Calculated properties

crystal & symmetry & case & theory & remark & formation energy [eV] \\
\hline
Rb$_{2}$AgBr$_{3}$Cl & Amm2 & neutral point defect V$_{Rb}$, 28-atom cell, chemical potentials of the pure elements & MS-PBEl & doubtful: it includes the strain energy of another functional's geometry & 3.76 \\
Cs2Cu3SnF12 & R-3m & neutral Cu vacancy, 36-atom cell, from the pure elements & r2SCAN+D3(BJ) & not the ground state; doubtful: it includes the strain energy of another functional's geometry & 4.13 \\
Sr$_{2}$AgZn$_{4}$Ga$_{3}$ & P$\bar{4}$m2 & neutral point defect Ag$_{Zn}$ (site 3 of 3), 30-atom cell, chemical potentials of the pure elements & r2SCAN & - & 0.20 \\
CdHgSe2 & I-42d & neutral Hg vacancy, 32-atom cell, from the pure elements & SevenNet-0+D3(BJ) (machine-learned potential) & - & 1.35 \\
Ba$_{6}$NO$_{3}$F$_{2}$ & C2/m & neutral point defect V$_{O}$ (site 1 of 2), 36-atom cell, chemical potentials of the pure elements & LDA & doubtful: it includes the strain energy of another functional's geometry & 6.86 \\
Sc$_{2}$GeN & R$\bar{3}$m & neutral point defect Ge$_{N}$, 28-atom cell, chemical potentials of the pure elements & PET-OMat-S (machine-learned potential) & - & 4.87 \\
Rb$_{2}$NaScBr$_{6}$ & I4/m & neutral point defect Br$_{i}$, 30-atom cell, chemical potentials of the pure elements & GAM & doubtful: it includes the strain energy of another functional's geometry & 1.39 \\
Ti$_{2}$Ru$_{4}$PtAl$_{3}$ & R3m & neutral point defect V$_{Ru}$ (site 2 of 4), 30-atom cell, chemical potentials of the pure elements & r2SCAN & - & 2.80 \\